Calculated properties

WC predicts that HfSc2O5 (Cmc21, no. 36) (uniaxial strain ∥ [100]: -3.6%) (remark: doubtful) has an electron band mass of 1.59 m_0.

r2SCAN+rVV10 gives Ti3SrBa2O9 (Pm, no. 6) an electron band mass of 0.73 m_0.

GGA-PBEsol gives TlGaSeTe (P4/mbm) an electron band mass of 0.40 m_0.

r²SCAN gives ordered Mg0.5Zn0.5O (Pmc21, no. 26) (uniaxial strain ∥ [100]: -1.6%) an electron band mass of 0.30 m_0.

r2SCAN+rVV10 predicts that Sn5Ge3O8 (Imm2) has an electron band mass of 0.25 m_0.

mBJ gives Pb3ZrHf2O9 (Cmm2) an electron band mass of 0.38 m_0.

GGA-PBEsol predicts that MgZn4O5 (Imm2) (+2.4% uniaxial strain along [010], other dimensions held) has an electron band mass of 0.18 m_0.

r²SCAN predicts that YTaO4 (yttrium tantalate) (P-4m2, no. 115) (remark: doubtful) has an electron band mass of 0.75 m_0.